When the Rh-Sn-Pb compound Rh$_2$SnPb$_3$ (Fmm2, #42) is calculated with rev-vdW-DF2 (remark: doubtful: it includes the strain energy of another functional's geometry), the ΔH$_{mix}$ relative to RhSn$_2$ (I4/mcm) and RhPb$_2$ (I4/mcm) is 7.280 meV/atom.